Calculated properties

According to HSE, orthorhombic thallium manganese trichloride(001) (Pnma, No. 62) (d_slab = 21.7 Å) has a surface energy of 0.10 J/m². According to PET-OMAD-S (machine-learned potential), a neutral Ge vacancy (next to 2 Ge) in La3PdGe3 (Imm2) (35-atom cell, from the pure elements) has a formation energy of 1.63 eV. According to r²SCAN, tetragonal Y4SiAs2Se (I-4m2, No. 119) has a lattice constant a of 5.819 Å and a lattice constant c of 11.64 Å. At the PET-MAD-S 1.6 (machine-learned potential) level, In5N2As2Sb (Cm) shows a bulk modulus of 72 GPa.